Crystal  System  Functional  Remark  Gibbs energy of activation at 25 °C taken as the largest increase from the reactants or any preceding minimum [kJ mol⁻¹]  Common logarithm of the transition-state theory (TST) rate per bond per second in 1 molar etchant at 25 °C
aqueous-phase scission of the hafnium–oxygen bond in HfF<sub>3</sub>-OHf(OH)<sub>3</sub> (a molecular model for HfO<sub>2</sub>) by the HF<sub>2</sub>⁻ ion  explicit solvation by 3 further H2O, 1 mol dm⁻³ etchant, mechanism in which the metal first coordinates the new ligand  PBE0-D3(BJ)/SMD//B3LYP-D4  this method missed its lab check; the metal has fewer neighbors than in many solids, so may react far more easily than its film; the metal may hold too few waters; ωB97M-V's barriers on metals are below measured ones; forms with a further bridge, which can be much lower, were left out  60.0  2.3